Calculated properties

KNaLiVSe4 (space group I-4) was studied in GGA-PBEsol (remark: doubtful: the cell and its end members may not have kept one structure), where its formation energy referenced to the I-42m phases of KNa2VSe4 and KLi2VSe4 equals -6.536 meV per atom.